DFT results

When P_Se in Pd5Se2 (P-1) (site fraction 1/8) is calculated with GGA-PBEsol, the substitution energy is -1.0 eV.